Simulation summary

## MgHfCo2 (Fm-3m)
DFT-r2SCAN results
intensity reflection coefficient at 450 nm: 50 %
intensity reflection coefficient at 550 nm: 49 %
intensity reflection coefficient at 633 nm: 51 %
intensity reflection coefficient at 650 nm: 51 %